Computed values

Task: estimate the r2SCAN result for beryllium silicon nitride (No. 26).
Answer: density 3.26 g/cm³, energy above competing phases -139 meV/atom and cohesive energy 5.91 eV/atom
Measurements on BeSiN2 (wurtzite, P63mc) find a density of 3.24 g/cm³ (calculated from lattice parameters, X-ray).

Task: estimate the r2SCAN result for ReB2-type ruthenium diboride (No. 194).
Answer: density 7.66 g/cm³, energy above competing phases 16 meV/atom, cohesive energy 6.52 eV/atom and states at Fermi level 0.35 per eV per atom
In experiments on RuB2 (Pmmn), the density is 7.567 g/cm³ (X-ray).

Q: What does r2SCAN give for Ta3Mo4Sb (No. 146)?
A: The density is 12.73 g/cm³, the energy above competing phases is 160 meV/atom, the cohesive energy is 6.15 eV/atom and the states at Fermi level is 0.80 per eV per atom.

Q: What does r2SCAN give for Mg3Rh4Al (No. 166)?
A: The density is 7.44 g/cm³, the energy above competing phases is -1 meV/atom, the cohesive energy is 4.49 eV/atom and the states at Fermi level is 0.39 per eV per atom.

Task: estimate the r2SCAN result for BeSiP2 (No. 29).
Answer: density 2.46 g/cm³, energy above competing phases -148 meV/atom and cohesive energy 4.26 eV/atom

Q: What does r2SCAN give for HoTaO3 (No. 46)?
A: The density is 10.51 g/cm³ and the energy above competing phases is 39 meV/atom.

Q: What does r2SCAN+rVV10 give for NaCaTmS3 (No. 44)?
A: The density is 4.19 g/cm³ and the energy above competing phases is 24 meV/atom.

Task: estimate the r2SCAN+rVV10 result for K2MnV2O7 (No. 136).
Answer: density 2.92 g/cm³, energy above competing phases 1 meV/atom and cohesive energy 5.42 eV/atom

Q: What does r2SCAN give for ReO3 (P6/mmm)?
A: The density is 6.74 g/cm³, the energy above competing phases is 69 meV/atom, the cohesive energy is 5.65 eV/atom and the states at Fermi level is 0.47 per eV per atom.
Measurements on ReO3 (Pm-3m) find a density of 7.43 g/cm³.

Q: What does r2SCAN give for NdRhSe3 (No. 63)?
A: The density is 7.49 g/cm³, the energy above competing phases is 36 meV/atom and the states at Fermi level is 0.02 per eV per atom.

Task: estimate the r2SCAN result for YAlTeO6 (P-31c).
Answer: density 5.28 g/cm³, energy above competing phases -11 meV/atom and cohesive energy 5.60 eV/atom

Q: What does r2SCAN give for indium monosulfide (No. 12)?
A: The density is 4.89 g/cm³, the energy above competing phases is 16 meV/atom and the cohesive energy is 3.37 eV/atom.
Experiment gives InS (Pnnm) a density of 5.18 g/cm³.

Q: What does r2SCAN+rVV10 give for Cs5SnAs2P (No. 14)?
A: The density is 4.62 g/cm³ and the cohesive energy is 2.46 eV/atom.

Q: What does r2SCAN+rVV10 give for Ca2NiTiO5 (No. 11)?
A: The density is 4.27 g/cm³, the energy above competing phases is 71 meV/atom and the cohesive energy is 6.05 eV/atom.

Task: estimate the vdW-DF-cx result for Na2PdC2 (No. 164).
Answer: density 3.21 g/cm³

Task: estimate the r2SCAN result for GaSiO3 (P-31m).
Answer: density 4.24 g/cm³, energy above competing phases 59 meV/atom and cohesive energy 5.67 eV/atom

Q: What does r2SCAN+rVV10 give for KBa2HfTe5 (No. 63)?
A: The density is 6.14 g/cm³, the energy above competing phases is -12 meV/atom, the cohesive energy is 4.24 eV/atom and the states at Fermi level is 0.11 per eV per atom.

Task: estimate the PBEsol result for Ti5O9 (C2/m).
Answer: density 4.20 g/cm³, energy above competing phases 24 meV/atom and states at Fermi level 0.28 per eV per atom
Measurements on Ti5O9 (triclinic, P-1) find a density of 4.31 g/cm³ (X-ray density).

Q: What does r2SCAN give for ScZrNb13 (No. 107)?
A: The density is 7.92 g/cm³, the energy above competing phases is 35 meV/atom, the cohesive energy is 6.19 eV/atom and the states at Fermi level is 1.40 per eV per atom.

Q: What does r2SCAN+rVV10 give for selenium (No. 13)?
A: The density is 4.67 g/cm³ and the cohesive energy is 2.68 eV/atom.
Measurements on Se (hexagonal, P3121) find a cohesive energy of 2.25 eV per atom. Measurements on Se (phase not stated) find a density of 4.82 g/cm³ (given as specific gravity).

Task: estimate the r2SCAN+U result for tetragonal yttrium oxyfluoride (No. 129).
Answer: density 5.14 g/cm³
As measured, YOF (rhombohedral, R-3m) has a density of 5.23 g/cm³ (powder, X-ray density, X-ray diffraction).

Task: estimate the PBEsol result for In3O2 (No. 164).
Answer: density 6.95 g/cm³, energy above competing phases 55 meV/atom and states at Fermi level 0.18 per eV per atom

Q: What does r2SCAN+rVV10 give for In3SnO6 (No. 206)?
A: The density is 6.99 g/cm³, the energy above competing phases is 80 meV/atom, the cohesive energy is 4.64 eV/atom and the states at Fermi level is 0.08 per eV per atom.

Q: What does r2SCAN give for Ba3WC3 (No. 173)?
A: The density is 5.56 g/cm³, the energy above competing phases is 505 meV/atom and the cohesive energy is 4.88 eV/atom.